With PBEsol, we obtain for LaYFe2C4 [P1] (1 + 1 superlattice) (remark: doubtful) a mean distance from La to its 14 nearest neighbours of 2.835 Å.